| Formula | Space group | System | Theory | Remark | Result |
|---|---|---|---|---|---|
| Hf2CSn | R3m, no. 160 | neutral Hf vacancy defect (Vac_Hf) (site 1 of 2), 28-atom cell | HSE06 | - | density of states within about 0.4 eV of the Fermi energy 0.279 states/eV per atom |
| La6Pd12PtZn4 | Amm2, no. 38 | close pair | HISS | - | density of states within about 0.4 eV of the Fermi energy 0.314 states/eV per atom |
| Zr3Mn8Ga | P3m1, no. 156 | neutral Zr vacancy defect (Vac_Zr) (next to 12 Mn and 4 Zr), 36-atom cell | PBEsol | doubtful | density of states within about 0.4 eV of the Fermi energy 1.190 states/eV per atom; spin polarization near the Fermi level 2.24 %; total magnetic moment per cell 1.239 μB; largest atomic spin magnetic moment 0.894 μB |
| PdPtAg7 | P-6, no. 174 | - | LAK | - | density of states within about 0.4 eV of the Fermi energy 0.291 states/eV per atom |
| Hf4NbC5 | C2/m, no. 12 | substitutional Ti impurity at the Hf site (Ti_Hf) (site 1 of 2), 1 in 12 | OFR2 | - | density of states within about 0.4 eV of the Fermi energy 0.213 states/eV per atom |
| BaOsFeO6 | P312, no. 149 | - | r2SCAN+rVV10 | - | density of states within about 0.4 eV of the Fermi energy 0.389 states/eV per atom; spin polarization near the Fermi level -60.70 %; largest atomic spin magnetic moment 1.473 μB |
| Nb3Au2 | I4/mmm, no. 139 | substitutional Ti impurity at the Nb site (Ti_Nb) (next to 2 Au and 12 Nb), 1 in 15 | MS2 | - | density of states within about 0.4 eV of the Fermi energy 0.689 states/eV per atom |
| Ru2CuO6 | P4_2/mnm, no. 136 | neutral H interstitial (H_i), 36-atom cell | r2SCAN | - | density of states within about 0.4 eV of the Fermi energy 0.565 states/eV per atom |
| CuInSn | F-43m, no. 216 | - | HSE06 | - | density of states within about 0.4 eV of the Fermi energy 0.312 states/eV per atom |
| WAl5 | P6322 | Co substituting for W, 25% Co | LDA | - | density of states within about 0.4 eV of the Fermi energy 0.333 states/eV per atom |
| TaW2S4Se2 | Cm | - | rev-vdW-DF2 | - | density of states within about 0.4 eV of the Fermi energy 0.324 states/eV per atom |
| Ni6InSn | P-6m2, no. 187 | substitutional Pd impurity at the Ni site (Pd_Ni) (site 2 of 2), 1 in 18 | LDA | - | density of states within about 0.4 eV of the Fermi energy 1.094 states/eV per atom |